Calculated properties

Within SCAN, VP₄ (space group C2/c) is found to have a N(E) within ~0.2 eV of EF of 0.455 states/eV per atom.
Cd3LaZr2 (space group P4/mmm) (on the lattice of Mg3LaZr2) was studied in DFT (LDA), where its N(E) within ~0.2 eV of EF equals 1.073 states/eV per atom.